Crystal  Symmetry  Functional  Magnetic moment [μB per atom]
AgZnMoO$_4$(OH)  Pnma  r2SCAN+rVV10  0.00